{"formula": "beta-trisilicon tetranitride", "sg": "P63/m, #176", "case": "substitutional C impurity at the Si site paired with a substitutional Hf impurity at the Si site, C1 geometry, q = -3", "xc": "PBEsol at r²SCAN's lattice", "remark": "the defect has a further local mode, which wasn't calculated", "average distance between the defect C atom and 2 neighboring N atoms [Å]": 1.397}